Computed values

## BaCoAuP (space group P4/nmm)
DFT (r2SCAN) results
net magnetic moment: 0.14 μB per atom